First-principles data

We ran r²SCAN on the (520) surface of Nb3Al2N (P4132) and found that its work function is 3.90 eV.
When the (10-10) surface of Zr4GaN2 (P63/mmc) is calculated with r²SCAN, the work function is 3.75 eV.
When the (21-31) surface of BaPd5 (P6/mmm) is calculated with r²SCAN, the work function is 3.89 eV.
We ran GGA-PBEsol on the (100) surface of Ti4Hg2N (Fd-3m) and found that its work function is 3.98 eV.